Calculated properties

r2SCAN+rVV10 predicts that the Wulff shape of antipolar orthorhombic (Pbca) HfO2 (long axis a, with water at a chemical potential of -1.0 eV from a free molecule's energy at 0 K, built from the faces (001), (010), (011), (100), (201), (210), (211)) (remark: not checked against measurements) has an area share of the (210) faces of 0.0 %.